Calculated properties

BaSrSn2Se4 (P2/m) was studied in LDA, where its electron band mass equals 0.20 m0.
Cd5Pb2Se7 (R3m) was studied in r2SCAN, where its electron band mass equals 0.22 m0.
C4H4N6Te5 (P21/c) was studied in HSE06+D3, where its electron band mass equals 2.84 m0.
monoclinic Au2N2C2SO (No. 6) (on the lattice of Ag2N2C2SO) was studied in HSE06+D3(BJ), where its electron band mass equals 0.70 m0.
Within PBEsol+D3(BJ), triclinic C28H24N2O4S4 (No. 2) is found to have an electron band mass of 2.34 m0.
Within r2SCAN+D3(BJ), C4F6 (R-3m) (remark: doubtful) is found to have an electron band mass of 8.45 m0.
Within r2SCAN, RbIBr (Cm) (on the lattice of CsIBr) (remark: doubtful) is found to have an electron band mass of 0.91 m0.
Within LAK, orthorhombic silver dicyanamide (No. 63) (+2% uniaxial strain along [001]) is found to have an electron band mass of 0.43 m0.
monoclinic Cu2InAlO4 (No. 10) (+0.5% biaxial strain in the (100) plane) was studied in PBEsol+U, where its electron band mass equals 0.49 m0.
Within PBEsol, tetragonal ordered Mg0.6Hg0.4Te (No. 119) is found to have an electron band mass of 0.09 m0.
Within PBEsol, hexagonal CsSnSb (No. 186) is found to have an electron band mass of 0.56 m0.
Within r2SCAN+D4, triclinic C6H14N2Te10 (No. 2) is found to have an electron band mass of 0.51 m0.
tetragonal CuScTe2 (No. 115) was studied in LDA, where its electron band mass equals 1.05 m0.
Within PBEsol, tetragonal Ca3BiClBr2 (No. 123) is found to have an electron band mass of 0.38 m0.
Measurements on KTaO3 (Pm-3m) find an electron mass of 0.5 m_e (density-of-states, degenerate n-type, Schottky barrier tunnelling). Within HSE06, perovskite KTO (+0.5% biaxial strain in the (110) plane) is found to have an electron band mass of 0.40 m0.
Within WC, tetragonal PbBiSe2F (No. 129) is found to have an electron band mass of 0.19 m0.
Rb3KNa2Li2Te4 (Fmm2) was studied in HSE06, where its electron band mass equals 0.24 m0.
wolframite-type magnesium tungstate (-0.5% biaxial strain in the (001) plane) was studied in mTASK, where its electron band mass equals 2.85 m0.
Au3Bi3Te5Se (Cm) was studied in HISS, where its electron band mass equals 0.18 m0.
Within r2SCAN, Cs2SnPbSe6 (P1) (-2% biaxial strain in the (001) plane) is found to have an electron band mass of 0.61 m0.
Within r2SCAN, orthorhombic LiSb3O4Br2 (No. 38) (-1% biaxial strain in the (100) plane) is found to have an electron band mass of 0.57 m0.
monoclinic NbOBrI2 (No. 12) (+1% biaxial strain in the (010) plane, other dimensions held) was studied in rev-vdW-DF2, where its electron band mass equals 2.20 m0.
tetragonal LGSe (No. 115) was studied in HSE06, where its electron band mass equals 0.19 m0.
Ag2ZnSiO4 (Pc) (+0.8% biaxial strain in the (001) plane) was studied in r2SCAN, where its electron band mass equals 0.34 m0.
tetragonal Hf2ZrTiO8 (No. 111) (+0.5% biaxial strain in the (001) plane) was studied in r2SCAN (remark: doubtful), where its electron band mass equals 2.02 m0.
Within PBEsol, monoclinic PbMgAsO4F (No. 15) (on the lattice of CaMgAsO4F) (remark: doubtful) is found to have an electron band mass of 1.03 m0.
Within HSE12, monoclinic C6H9N3S2 (No. 4) (+1.2% biaxial strain in the (001) plane) is found to have an electron band mass of 2.25 m0.
rhombohedral Al2B2P3Sb (No. 160) was studied in v2-sregTM, where its electron band mass equals 0.37 m0.
Within r2SCAN+D3(BJ), triclinic C18H12P4 (No. 2) (at 2 GPa) is found to have an electron band mass of 0.45 m0.
Within AK13, triclinic C22H12N2O2S (No. 2) (at 0.5 GPa) (remark: doubtful) is found to have an electron band mass of 7.57 m0.
monoclinic bismuth tungstate (No. 12) (-1.5% uniaxial strain along [010]) was studied in AK13 (remark: doubtful), where its electron band mass equals 1.22 m0.
Within HSE06, monoclinic CdSnSi2O7 (No. 5) is found to have an electron band mass of 0.38 m0.